{"compound": "chalcopyrite AgInS2", "system": "Ta atom occupying an In lattice site, 1/8 substitution", "method": "r²SCAN+rVV10", "remark": "doubtful: the moment doesn't fit the electron count, so bands are partly filled on this k-mesh", "total spin moment ms of the cell [μ_B]": 1.778, "largest single-site spin moment (m_max) [μ_B]": 0.844}
{"compound": "ordered Sc0.5Al0.5N", "space_group": "Pmm2", "system": "neutral vacancy on the N sublattice (site 6 of 6), simulation box of 48 atoms", "method": "DFT (PBEsol)", "remark": "doubtful", "total spin moment ms of the cell [μ_B]": 0.000, "largest single-site spin moment (m_max) [μ_B]": 0.000}
{"compound": "KNa2YCl6", "space_group": "R3", "system": "neutral vacancy on the Cl sublattice (site 1 of 2), simulation box of 30 atoms", "method": "DFT (PBEsol)", "total spin moment ms of the cell [μ_B]": 1, "largest single-site spin moment (m_max) [μ_B]": 0.123}
{"compound": "ordered Ga0.5Al0.5Te", "space_group": "P-6m2", "system": "Zn atom occupying a Ga lattice site, 1/8 substitution", "method": "r2SCAN meta-GGA", "remark": "doubtful: the moment doesn't fit the electron count, so bands are partly filled on this k-mesh", "total spin moment ms of the cell [μ_B]": 0.556, "largest single-site spin moment (m_max) [μ_B]": 0.028}
{"compound": "FeCo11", "space_group": "C2", "system": "C atom occupying a Co lattice site (site 4 of 4), 1/33 substitution", "method": "DFT (PBEsol)", "remark": "doubtful", "total spin moment ms of the cell [μ_B]": 55.66}
{"compound": "zircon-type ScVO4", "space_group": "I41/amd", "system": "Ge substituting for O, 1 in 24", "method": "MS0", "total spin moment ms of the cell [μ_B]": 2, "largest single-site spin moment (m_max) [μ_B]": 0.901}
{"compound": "tetragonal SiS2", "space_group": "I-42d", "system": "Re atom occupying a Si lattice site, 1/8 substitution", "method": "DFT-LDA", "total spin moment ms of the cell [μ_B]": 1, "largest single-site spin moment (m_max) [μ_B]": 0.562}
{"compound": "NaSO2Br", "space_group": "P21/m", "system": "neutral antisite S on the Br sublattice, simulation box of 30 atoms", "method": "r2SCAN meta-GGA", "total spin moment ms of the cell [μ_B]": 0.999, "largest single-site spin moment (m_max) [μ_B]": 0.188}